Calculated properties

According to PET-MAD-S 1.6 (machine-learned potential), Cd2SnGeO6 (#146) ((0001) biaxial strain, ε∥ = +1%, ε⊥ = 0) has an E_strained − E_unstrained of 3.533 meV/atom and an avg. in-plane stress (+ = tension) of 4.848 GPa.
According to optB88-vdW, ZrSn3S8 (#12) (under uniaxial strain of +1% in the [010] direction, other dimensions fixed) has an E_strained − E_unstrained of 0.888 meV/atom and a tension-positive uniaxial stress of 1.189 GPa.
At the DFT (LDA) level, In4As3Sb (#8) ((001) biaxial strain, ε∥ = +2%, ε⊥ = 0) shows an E_strained − E_unstrained of 8.820 meV/atom and an avg. in-plane stress (+ = tension) of 2.295 GPa.
According to Stillinger-Weber (force field), Zn7S4Se3 (#160) (-0.8% equibiaxial strain in (0001)) has an E_strained − E_unstrained of 1.133 meV/atom and an avg. in-plane stress (+ = tension) of -1.092 GPa.